First-principles data

Within HSE03+SOC, the (10-10) KRhTe2 surface in P-3m1 (14.1 Å thick layer) is found to have a computed band gap of 0.40 eV.

Within DFT-HSE06, the (100) Ga3N2P surface in C2 (5.1 Å thick layer) is found to have a computed band gap of 2.11 eV.